Calculated properties

We ran r2SCAN meta-GGA on orthorhombic Sc3Ga2Al3P8 (Cmm2, #35) ((001) biaxial strain, ε_∥ = +1.6%, ε_⊥ = 0) and found that its reciprocal of the direction-averaged inverse hole effective mass is 1.446 m0, its E_strain is 5.565 meV per atom and its average in-plane stress (tensile positive) is 2.509 GPa. We ran DFT (PBEsol) on cubic Mg4SiGeO8 (F-43m, #216) (biaxially strained by -1.5% in the (001) plane) and found that its atomic volume is 10 A^3/atom. When CdSnSTe (P2/m) is calculated with PET-OMAD-S (machine-learned potential) (remark: without LO-TO splitting), the ω_max(Γ) is 181 1/cm. We ran rVV10 on monoclinic C10H8BrAs3O2 (P21/m, #11) and found that its minimum optical phonon frequency ω_min at the Γ point (imaginary modes negative) is -142.8 1/cm.